{"compound": "ordered SnS0.5Se0.5", "system": "freestanding sheet", "method": "LAK", "electron affinity (EA) [eV]": 3.0}
{"compound": "half-Heusler SnAuMg", "method": "PET-OMat-S (machine-learned potential)", "bulk modulus B [GPa]": 62}
{"compound": "NaCl-type zinc selenide", "method": "PBE+D3(BJ)", "D_calc [g cm⁻³]": 6.471, "mean NN distance [Å]": 2.646, "length of lattice vector a [Å]": 5.291, "closest interatomic contact involving zinc [Å]": 2.646, "measured": "ZnSe (cubic, F-43m): density 5.26 g/cm³"}
{"compound": "Fe2Li6Na8O9", "space_group": "P1", "method": "DFT-r2SCAN", "net spin moment [Bohr magnetons per atom]": 0.3}